transition state for the gas-phase protolysis reaction Ti(OH)Br3 + H2O → Ti(OH)2Br2 + HBr, singlet path | ωB97X-D3(BJ) | Ti-Br distance (breaking bond): 3.01 Å | Ti-Br Mayer bond order (breaking bond): 0.36 | H-O distance (breaking bond): 1.30 Å | H-O Mayer bond order (breaking bond): 0.30 | Ti-O distance (forming bond): 1.90 Å | Ti-O Mayer bond order (forming bond): 0.77